Computed values

According to HSE06, a film, in (110) orientation, of Co₂ZnSi (about 11 Å thick (on the ordered crystal's own axes)) has a computed energy gap of 0.00 eV.
At the HSE06 level, CaZrO₃ (R3c) shows a computed energy gap of 6.06 eV.
According to vdW-DF-cx, LaScCu₂Ni₂ (P3̄m1) has a computed energy gap of 0.00 eV.
At the HSE06 level, a (101)-oriented Tb₂O₂Te surface (I4/mmm) (3.7 Å film) shows a computed energy gap of 2.34 eV.
According to HSE06+D3, Sb2S3 (P21/c) has a computed energy gap of 2.46 eV. Experimentally, Sb2S3 (Pnma) has a band gap of 1.78 eV (298 K, direct).
At the HSE06 level, a (100)-oriented ordered Cd₀.₄Hg₀.₄Zn₀.₂S surface (I4̄m2) (6.1 Å film) shows a computed energy gap of 2.19 eV.
At the LDA level, a (100)-oriented SrO₂ surface (Cmcm) (7.7 Å film) shows a computed energy gap of 2.82 eV.
According to HSE06+D3(BJ), Bi₃S₄ (R3̄m) has a computed energy gap of 0.00 eV.
At the HSE06 level, a film, in (112̄0) orientation, of NbInS₂ (about 8 Å thick, with Ta for the outermost Nb) shows a computed energy gap of 0.00 eV.
According to HSEsol, a (010)-oriented eta-AuSn₄ surface (Ccce) (17.6 Å film) has a computed energy gap of 0.00 eV.
According to HSE06, a (110)-oriented B2 LiTl surface (21.7 Å film) has a computed energy gap of 0.00 eV.
At the LDA level, ordered GeS₀.₄Se₀.₄Te₀.₂ (R3m) shows a computed energy gap of 0.20 eV.
According to PBEsol, a (112̄0)-oriented SrAgIn₂ surface (R3̄m) (9.3 Å film) has a computed energy gap of 0.00 eV.
At the HSE06 level, BaVRuO₆ (P312) (remark: not the ground state) shows a computed energy gap of 1.60 eV.
At the HISS level, a (010)-oriented Cs₂WO₂F₄ surface (C2/m) (6.1 Å film) shows a computed energy gap of 5.31 eV.
According to vdW-DF, Rh₅Pd (P4/mmm) has a computed energy gap of 0.00 eV.